HSE06 run on In2AsP (P4/mmm) finished: V/N = 21.8 Å3/atom
HSE06 run on BeCdHgO3 (Imm2) finished: V/N = 12.6 Å3/atom
PBEsol run on HfOPb2S3 (Immm) finished: V/N = 21.7 Å3/atom
PBEsol run on AgIr2Ru3 (P3m1) finished: V/N = 14.1 Å3/atom
SG4 run on Ga2SbSe (C2/m) finished: V/N = 21.3 Å3/atom
HSE06 run on Zn5Ag3Al4 (Cm) finished: V/N = 16.2 Å3/atom
HSE06 run on ordered Mo0.5W0.5Rh3 (P-6m2) finished: V/N = 13.8 Å3/atom
MACE-MPA-0 (machine-learned potential) run on HfTiTa2Ge2 (I4mm) finished: V/N = 17.9 Å3/atom